Calculated properties

Task: estimate the r2SCAN ΔSCF on r2SCAN+rVV10 geometries result for a C atom (bonded to O and W; one of 4 alike) of intact adsorbed W(CO)6 on bare CoSi2(111), ending in a Si-Co-Si trilayer (coverage 0.91 per nm²) (remark: its lab check passed, but had no case like this; partly dissociated, with a bond stretched by over 18%; at best metastable, as a reacted form is lower).
Answer: C 1s BE (vs. EF, one-point calibration to experiment) 285.80 eV

Task: estimate the transition-state theory on rev-vdW-DF2//r2SCAN+rVV10 (no better than guessing on published processes) result for the initial uptake of MoCl5 after the inhibitor (tert-butyl)(dimethylamino)dimethylsilane (100 Pa; a full layer wherever it stays) on bare TiN(100) vs. amorphous SiO2 (4.1 OH nm⁻²) (precursor partial pressure 10 Pa) (remark: this method missed its lab check on sticking probabilities; first steps on ideal surfaces, not a film's selectivity; one patch of a glass that a learned potential made; the slab has a lower form; this approach missed its lab check on selectivity).
Answer: log₁₀(r(TiN(100))/r(SiO2)), T = 250 °C 14.0

Q: What does ωB97M-V/C-PCM//B3LYP-D4 give for the aqueous oxidation of the Ge-Si bond of Ge(SiH3)(OH)2-SiH3 (a cluster model of SiGe) by H2O2 with NH3 (3 further explicit waters, etchant at 1 mol/L, its parts already together, multistep oxidation) (remark: this method missed its lab check)?
A: The free energy of the pre-reaction complex with respect to the isolated reactants at 25 °C is 18.5 kJ mol⁻¹, the Gibbs energy of activation for TS1 measured from the separated reactants (Si-O formation and H transfer, 25 °C) is 44.5 kJ mol⁻¹, the Gibbs free energy change from the isolated reactants to the first intermediate, in which the bond remains intact, at 25 °C is 21.0 kJ mol⁻¹, the relative free energy of TS2 at 25 °C (Ge-Si cleavage, separated reactants taken as zero) is 45.4 kJ mol⁻¹, the second-intermediate free energy ΔG measured from the separate reactants at 25 °C (bond ruptured, nothing bound in its place) is 8.1 kJ mol⁻¹ and the Gibbs energy of the third transition state relative to the separated reactants (Ge-O forms, Si-O forms and O-O breaks, 25 °C) is 66.7 kJ/mol.

Q: What does rev-vdW-DF2 give for the reaction cyclo[CH(CH(CH3)2)CH2CH2CH(CH3)CH2CH2]* → cyclo[C(CH(CH3)2)CH2CH2CH(CH3)CH2CH2]* + H* on Ru(10-15) (remark: not checked against measurements)?
A: The energy of reaction with all species adsorbed separately is -0.18 eV.

Task: estimate the RPBE + dilute-defect thermodynamics result for the Si vacancy in hafnium silicide Hf2Si (space group I4/mcm, No. 140) (remark: the same calculation in r2SCAN missed its lab check on diffusion in compounds).
Answer: apparent activation energy of defect formation at 300 °C in the perfectly stoichiometric compound 2.45 eV, effective formation energy at 300 °C with 0.2 at.% excess Hf 0.03 eV and effective formation energy at 300 °C with 0.2 at.% excess Si 4.08 eV

Task: estimate the r2SCAN + Boltzmann transport result for the palladium silver phosphide Pd5AgP (space group P4/mmm, No. 123) (remark: this method missed its lab check).
Answer: ρa(673 K), phonon-limited 21.5 μΩ cm, ρph along the c axis at 673 K 25.6 μΩ cm and phonon-limited electrical resistivity at 673 K, averaged over directions 22.7 μΩ cm

Q: What does RPBE//rev-vdW-DF2 give for the reaction MoI4(g) + 1/2 Si2H6(g) → Mo(s) + SiI4(g) + 3/2 H2(g) (remark: this method missed its lab check, putting depositions too far uphill)?
A: The ΔE_rxn (electronic) is -1.25 eV, the free energy change of the reaction at 200 °C, 1 bar of each gas is -1.61 eV, the free energy change of the reaction at 300 °C, 1 bar of each gas is -1.67 eV and the free energy change of the reaction at 400 °C, 1 bar of each gas is -1.73 eV.

Task: estimate the r²SCAN result for a free-standing 0.62 nm thick (111) film of NiSi2 (space group Fm-3m) (6 atomic layers, both faces Si-terminated and cut 0.78 Å above the next Ni layer, 300 K, current along [10-1]) (remark: not checked against measurements; a slightly lower magnetic state may exist).
Answer: ballistic-limit G/W (chemical potential shift Δμ = -0.2 eV) 3.50 G₀/nm, ballistic-limit G/W (chemical potential shift Δμ = -0.1 eV) 3.52 G₀/nm, ballistic-limit G/W (chemical potential shift Δμ = +0.1 eV) 5.63 G₀/nm and ballistic-limit G/W (chemical potential shift Δμ = +0.2 eV) 5.39 G₀/nm

Task: estimate the HSE result for an O vacancy with added N near the interface of amorphous HfO2 on amorphous InGa3Zn2O8 (0.2 Å into the amorphous HfO2 from interface 1) (remark: one site in one model).
Answer: total spin magnetization in charge state +3 2 μB, N–O bond length, the shortest bond of the N atom, in charge state +3 1.229 Å, IAO atomic charge of N for the defect in charge state +3 -0.16 e and largest atomic Hirshfeld spin population, on N, charge state +3 1.01 μB

Task: estimate the r2SCAN+rVV10 result for a loss peak (mostly the O-H stretch of OH bonded to Hf and Si) in the infrared difference spectrum (after less before, reacting groups only, field normal to the surface, 20 cm-1 line width) of the step O-H* + (O)2HfCl2* → (O)3HfCl* + HCl (earlier: HfCl4 binds at O-H and loses Cl as HCl, then the grafted group loses Cl as HCl to another O-H) on a-SiO2 with 4.1 surface OH sites per nm² (cell area 1.5 nm²) (remark: not checked against measurements; one small patch, and a learned potential made the glass; the product may have lower forms).
Answer: IR intensity loss per cell (equivalent single line of the same peak height) 55 km/mol

Q: What does r2SCAN+rVV10 give for the band of the symmetric Mo-O stretch of O bonded to Mo (one mode per cell) at the reacting site after the step Si-H* + MoO2Cl2 → Si-MoO2Cl* + HCl on dimerized Si(100) slab (2×1 reconstruction, one terminal H per dimer atom) (cell area 1.2 nm²) (remark: the product may have lower forms)?
A: The harmonic vibrational frequency is 1009 cm-1 and the harmonic frequency with H replaced by D is 1009 cm-1.

Q: What does GGA-PBEsol give for Be-Sn co-doped wurtzite AlN with 4.17% Be and 4.17% Sn on the cation sites (cell and ions relaxed to zero stress, single Al44Be2Sn2N48 SQS cell) (remark: the same calculation in HSE06 missed its lab check)?
A: The calculated E_gap (counting any defect levels) is 3.32 eV.

Task: estimate the LAK on r2SCAN geometries result for an O atom (bonded to 1 In and 2 Ga; 3.71 Å from the defect) at interstitial H (charge -1; as H on metal; nearest metals Zn at 1.8 Å, In at 1.9 Å, Zn at 2.5 Å, In at 3.4 Å and Zn at 3.5 Å) in amorphous InGaZnO4 generated with a cooling rate of 3 K/ps (remark: such values missed their lab check; a learned potential made the glass; usually not the lowest form at this charge; includes a lasting rearrangement of the glass).
Answer: ¹⁷O quadrupole coupling constant (C_Q) 3.78 MHz

Q: What does r2SCAN-D4//PBE0-D3(BJ) give for the gas-phase reaction Ta(NtBu)(OMe)3 → Ta(NtBu)(OMe)2 + OMe (remark: not checked against measurements)?
A: The bond dissociation enthalpy at 298 K is 453.4 kJ mol⁻¹.

Q: What does HSE06 ΔSCF on r2SCAN+rVV10 geometries give for a surface O atom (bonded to H and Hf, and to Hf of the adsorbate; 0.3 Å above the adsorbate-free surface's top heavy atom) beside the adsorbed product of the step O-HfI3* + H2O → O-HfI2(OH)* + HI (earlier: HfI4 binds at O-H and loses I as HI) on OH-terminated m-HfO2(-111) (terminal OH: 2.3 nm⁻², bridging OH: 2.3 nm⁻²) (coverage = 0.76/nm2) (remark: its lab check passed, but had no case like this; the product may have lower forms)?
A: The BE(O 1s) relative to E_vac of the surface prior to adsorption (single-line experimental calibration) is 536.76 eV and the O 1s core-level shift with respect to the substrate line is 1.56 eV.

Q: What does ωB97M-V//ωB97X-D3(BJ) give for gaseous Ru(dmae) (name: (2-dimethylaminoethoxo)ruthenium) (remark: not checked against measurements; not a one-electron transition, so may not be a spectrum's first strong band)?
A: The vertical detachment energy of the anion is 0.48 eV.